Calculations on the aqueous cleavage of the Si-H bond of Si(OSiH3)3-H (a cluster model of silicon's native oxide) by water (helped by ethylenediamine) (with 3 extra explicit water molecules and 1 M etchant, via an associative route) with ωB97M-V/SMD//B3LYP-D4 (remark: this method missed its lab check) yield a Gibbs energy barrier at 25 °C (largest rise from the reactants or any minimum reached first) of 68.0 kJ/mol, a log10 of the Eyring rate per bond in s⁻¹ (25 °C, 1 mol/L of etchant) of 0.9 and a log10 of the second-order Eyring rate constant per bond in L mol⁻¹ s⁻¹ (25 °C, dilute limit) of 0.9.